| formula | symmetry | case | method | remark | result |
|---|---|---|---|---|---|
| diamond (carbon) | - | magnesium-beryllium pair (Mg<sub>C</sub>–Be<sub>C</sub>), charge 0, spin 1, about C3v symmetry, nucleus: Mg with 1 Be at 1.90 Å and 6 C at 2.00 to 2.18 Å, part of the defect, 2.0 Å from the atom with the most spin | DD-PBE0 on HSE06 geometries | the isotropic part lacks core polarization | isotropic ²⁵Mg hyperfine coupling a 10.9 MHz; axial ²⁵Mg hyperfine coupling b (A∥ = a + 2b) 1.52 MHz |
| a-In–Ga–Zn–O with cation ratio In:Ga:Zn = 1:1:2 | - | O atom (bonded to 1 In, 1 Ga and 2 Zn; 2.56 Å from the defect) at an O vacancy with one H 4.3 Å away (charge -1; as H on metal; the missing O was bonded to 2 In and 2 Zn; the metals nearest to the vacant site are In at 1.7 Å, Zn at 1.9 Å, Zn at 2.0 Å, Zn at 2.6 Å and Zn at 3.3 Å) | r²SCAN | such values missed their lab check; a learned potential made the glass; it may ionize in a larger cell; metals trap two of the electrons, and in HSE06 such forms are almost never as stable as charge +1; includes a lasting rearrangement of the glass | quadrupole coupling C_Q of ¹⁷O 2.18 MHz; field-gradient asymmetry η 0.27 |
| bare Ru(0001) slab | - | surface Ru atom (bonded to 9 Ru, and to N and Zr of the adsorbate; 0.2 Å above the adsorbate-free surface's top heavy atom; one of 2 alike) beside intact adsorbed Zr(NEtMe)4, surface concentration Γ = 0.63 nm⁻² | r2SCAN on r2SCAN+rVV10 geometries | - | Bader charge of Ru (ground state) -0.06 e; Bader charge of Ru (with the core hole, counting its charge) -0.31 e |
| solid C7H16BN (SMILES [BH3-][N+]12CCC(CC1)CC2) | - | molecular solid, space group P213, 4 formula units in the primitive cell | PBE0-D4//rev-vdW-DF2 | the same calculation in rev-vdW-DF2 missed its lab check on differences between like compounds; melting and decomposition are ignored | log10 of the vapor pressure in Pa (25 °C) 0.7; log10 of the vapor pressure in Pa (75 °C) 2.6; log10 of the vapor pressure in Pa (125 °C) 4.1; log10 of the vapor pressure in Pa (175 °C) 5.2; sublimation temperature at a vapor pressure of 1 Torr 334 K |
| substrate-free Hf<sub>0.5</sub>Zr<sub>0.5</sub>O<sub>2</sub> film with a thickness of 8 cation layers, cut parallel to the (101) plane of the polar Pca21 crystal | - | polar axis [001], Hf planes alternating with Zr planes, NH-for-O substitution at a coverage of 1 per 37 Å² on each surface | r2SCAN+rVV10 | not checked against measurements; the bare film is only metastable; it may have no barrier to the lower form; sensitive to the arrangement of H; only metastable | change in ionisation energy from the bare film (from the bulk band edge, mean of both faces) -0.47 eV |
| α-Al2O3 | R-3c | Hf on Al's site next to Zr on Al's site, charge +1, spin 1/2, about C3 symmetry, nucleus: Al with 6 O at 1.81 to 1.99 Å, 2.93 Å from the atom with the most spin, mean of 3 alike | DD-PBE0 on HSE06 geometries | - | quadrupole coupling eQVzz/h of ²⁷Al 2.42 MHz; net spin on the atom (in its Voronoi cell) 0.002 electrons |
| interstitial H in amorphous In-Sn-O with an In/Sn atomic ratio of 1/1 | - | mean value over the sites | r2SCAN + transition-state theory | a learned potential made the glass; not checked against measurements | log10 of the lowest-barrier hop's rate per second (charge +1, the proton moves to another O, at 100 °C) 3.9; log10 of the lowest-barrier hop's rate per second (charge +1, the proton moves to another O, at 250 °C) 6.5; log10 of the lowest-barrier hop's rate per second (charge +1, the proton moves to another O, at 400 °C) 8.0 |
| monoclinic hafnium oxide | - | copper-calcium pair (Cu<sub>i</sub>–Ca<sub>Hf</sub>), net charge -1 e | r²SCAN | such values missed their lab check | initial-state O 1s binding-energy shift from the perfect crystal (one atom 3.1 Å from the defect's centre) -0.09 eV; initial-state O 1s binding-energy shift from the perfect crystal (one atom 3.3 Å from the defect's centre, the lower in value of 2 sorts there) -0.50 eV; initial-state O 1s binding-energy shift from the perfect crystal (one atom 3.3 Å from the defect's centre, the higher in value of 2 sorts there) 0.44 eV; initial-state O 1s binding-energy shift from the perfect crystal (one atom 3.4 Å from the defect's centre) -0.68 eV; initial-state O 1s binding-energy shift from the perfect crystal (one atom 3.9 Å from the defect's centre) -0.14 eV; initial-state O 1s binding-energy shift from the perfect crystal (one atom 5.0 Å from the defect's centre) -0.34 eV |
| cubic yttrium oxide | No. 206 | yttrium vacancy (V<sub>Y</sub>), 6-fold O-coordinated Y site, mean distance 2.28 Å, total magnetic moment 0 μB for q = -1 and 1 μB for q = -2, metastable configuration for q = -1 | DD-r2SCAN | one charge is never the lowest (negative U); a lower electronic state was found; one charge would lose its carrier to a band; the host also self-traps holes; such barriers missed their lab check, and real ones can be far lower | classical capture barrier from the configuration-coordinate curves (hole capture at charge -2) 0.28 eV; Marcus capture barrier (hole capture at charge -2) 0.30 eV |
| gas-phase formation of Sn(NH<sub>2</sub>)<sub>3</sub>Cl and HCl from Sn(NH<sub>2</sub>)<sub>2</sub>Cl<sub>2</sub> and NH<sub>3</sub> by protonolysis | - | - | collision-limit rate theory on ωB97M-V//ωB97X-D3(BJ) | this method missed its lab check on rates; no saddle was found, and the real rate may be far lower | log10 of an upper bound on the reaction probability per collision (100 °C, high-pressure limit) -11.6; log10 of an upper bound on the reaction probability per collision (200 °C, high-pressure limit) -9.2; log10 of an upper bound on the reaction probability per collision (300 °C, high-pressure limit) -7.7; log10 of an upper bound on the reaction probability per collision (400 °C, high-pressure limit) -6.5 |
| V_As near the Al<sub>2</sub>O<sub>3</sub>/As-terminated In<sub>0.5</sub>Ga<sub>0.5</sub>As(001) interface | - | 6.8 Å from interface 1 toward the In<sub>0.5</sub>Ga<sub>0.5</sub>As bulk, top As-terminated (001) In<sub>0.5</sub>Ga<sub>0.5</sub>As/Al<sub>2</sub>O<sub>3</sub> boundary, bonds to 2 Ga + 2 In | HSE06 | one site in one model; one charge is only metastable; this method missed its lab check | transition level above valence band of In0.5Ga0.5As (+3/+1) -0.24 eV; transition level below conduction band of In0.5Ga0.5As (+3/+1) 0.76 eV; transition level above valence band of amorphous Al2O3 (+3/+1) 3.82 eV; transition level below conduction band of amorphous Al2O3 (+3/+1) 1.62 eV; transition level above valence band of In0.5Ga0.5As (+2/+1) -0.55 eV; transition level below conduction band of In0.5Ga0.5As (+2/+1) 1.07 eV |
| Al2SbAs | P-4m2 | H on As's site, an ordered alloy, in the growth that favours it most, with chemical potentials relative to the elements of -0.71 eV for H and -1.22 eV for As | r2SCAN+rVV10 with HSE06 band edges | not checked against measurements | formation energy with Fermi level at valence band top (charge 0) 2.89 eV; formation energy with Fermi level at valence band top (charge -1) 4.18 eV; formation energy with Fermi level in mid gap 2.89 eV |
| CF* on Pt(111) | - | - | RPBE//rev-vdW-DF2 | the same calculation in rev-vdW-DF2 missed its lab check | formation energy (against CH4(g), HF(g) and H2(g)) 1.68 eV |
| α-cristobalite SiO<sub>2</sub>(101) terminated by 4.9 non-geminal single silanol groups per nm² | - | reaction O-Co(C5H5)* + iPrOH → O-Co(OiPr)* + CpH (co-reactant's ligand exchange; following O-H* + CoCp2 → O-Co(C5H5)* + CpH; the grafted Co is bonded to one O and one OH of the surface), 1.63 nm² supercell | r2SCAN+rVV10 | not checked against measurements; a second program differs on some of this step's energies; the reference surface isn't in its lowest form; the reference surface relaxed to a lower form | reaction energy (from the separated reactants to the separated products) 0.45 eV; reaction energy (from the separated reactants to the adsorbed products, before desorption) -0.43 eV; desorption energy of the gaseous product 0.88 eV |
| aqueous-phase ligand substitution [Al(C<sub>2</sub>H<sub>4</sub>NO<sub>2</sub>)(H<sub>2</sub>O)<sub>4</sub>]²⁺ + C<sub>2</sub>H<sub>4</sub>NO<sub>2</sub>⁻ → [Al(C<sub>2</sub>H<sub>4</sub>NO<sub>2</sub>)<sub>2</sub>(H<sub>2</sub>O)<sub>2</sub>]⁺ + 2 H<sub>2</sub>O | - | ligand, in any protonation state: glycinate | LC-ωPBE-D3(BJ)/SMD//B3LYP-D4 with no outer waters | the same calculation in ωB97M-V/SMD missed its lab check; the method's mean absolute error on like measurements is 10.4 log units | log10 of the binding constant at 25 °C 18.9 |
| a-In–Ga–Zn–O with cation ratio In:Ga:Zn = 1:2:1 | - | Ga atom (bonded to 4 O; to 5 O without the defect; 2.38 Å from the defect) at interstitial H (charge +1; as a hydroxyl; nearest metals Zn at 2.4 Å, Ga at 2.4 Å, In at 2.6 Å, In at 2.6 Å and In at 2.7 Å) | r²SCAN | such values missed their lab check; a learned potential made the glass | quadrupole coupling C_Q of ⁷¹Ga 16.4 MHz; field-gradient asymmetry η 0.22 |
| a-In–Ga–Zn–O with cation ratio In:Ga:Zn = 3:1:1 | - | O vacancy with one H 2.2 Å away (charge 0; as H on metal; the missing O was bonded to 2 In and 1 Ga; the metals nearest to the vacant site are In at 1.7 Å, Ga at 1.9 Å, In at 2.9 Å, Zn at 3.2 Å and In at 3.4 Å) | HSE06 on r2SCAN geometries | not checked against measurements; a learned potential made the glass; it may ionize in a larger cell; this form is never the stable one in HSE06 | standard deviation of the whole ESR pattern from In, Ga and H hyperfine splittings 142.4 mT; standard deviation of the whole ESR pattern from In, Ga and H hyperfine splittings (without the nucleus that adds most) 50.6 mT; participation ratio of the spin (as a share of a cell of about 170 atoms) 0.054 |
| a-In–Ga–Zn–O with cation ratio In:Ga:Zn = 1:3:2 | - | O atom (bonded to 2 Ga and 1 Zn; 3.10 Å from the defect) at an O vacancy with one H 3.9 Å away (charge -1; as H on metal; the missing O was bonded to 2 Ga and 1 Zn; the metals nearest to the vacant site are Zn at 1.2 Å, Ga at 1.8 Å, Ga at 2.2 Å, Zn at 3.1 Å and Zn at 3.6 Å) | LAK on r2SCAN geometries | such values missed their lab check; a learned potential made the glass; metals trap two of the electrons, and in HSE06 such forms are almost never as stable as charge +1; includes a lasting rearrangement of the glass | quadrupole coupling C_Q of ¹⁷O 3.68 MHz |
| reactant complex (RC) for the ligand-exchange reaction TaF<sub>5</sub> + In(CH<sub>3</sub>)<sub>3</sub> → Ta(CH<sub>3</sub>)F<sub>4</sub> + In(CH<sub>3</sub>)<sub>2</sub>F in the gas phase | - | spin multiplicity 1 | PBE0-D3(BJ)//ωB97X-D3(BJ) | not checked against measurements | enthalpy at 298 K relative to the separated reactants -7.5 kJ/mol |
| W5Si3 | I4/mcm | W5Si3-type structure, in tension along [110], other stresses relaxed | PBEsol | the same calculation in r2SCAN missed its lab check; in r2SCAN an instability sets in before the peak | ideal tensile strength (first peak of the true stress) 27.7 GPa |
| the reaction Al(N(CH3)2)3* + CuI* → Al(N(CH3)2)3I* + Cu* on Al/Cu-terminated η2-CuAl(001) (axes b < c < a) | - | - | r2SCAN+rVV10//rev-vdW-DF2 | this method puts whole depositions too far uphill | reaction energy (each species adsorbed separately) 0.41 eV |
| an O vacancy with added 2 F near the interface of monoclinic HfO2(001) on amorphous SiO2 | - | 5.9 Å into the monoclinic HfO2 from interface 1 | HSE06 | one site in one model; shallow levels aren't counted; its depth differs with its charge | stable charge with the Fermi level at the VBM of monoclinic HfO2 2 e; stable charge with the Fermi level at the CBM of monoclinic HfO2 -2 e |
| gaseous In(OSiH3) | - | name: (siloxo)indium | binary-encounter-Bethe (BEB) theory on G0W0 levels//ωB97X-D3(BJ) | this method missed its lab check | peak total electron-impact ionization cross section 10.6 Å² |
| cubic BN (F-43m) with Se on 1.56% of the N sites (1.3×10²¹ cm⁻³) | - | periodic array of neutral dopants, at the undoped r2SCAN lattice, no spin-orbit coupling | r²SCAN | the same calculation in HSE06 missed its lab check | calculated change in the band gap on doping (between the host-like band edges) -0.204 eV |